r²SCAN predicts that ZnSnF6 [R-3] has a low-frequency dielectric constant of 5.9.
HSE06 with spin–orbit coupling gives negative charge carriers (e⁻) in ScGaO3 [R-3] a highest power factor normalised by the relaxation time at 300 K of 41 ×10¹⁰ W/(m K² s), a highest power factor normalised by the relaxation time at 600 K of 58 ×10¹⁰ W/(m K² s) and a highest power factor normalised by the relaxation time at 900 K of 65 ×10¹⁰ W/(m K² s).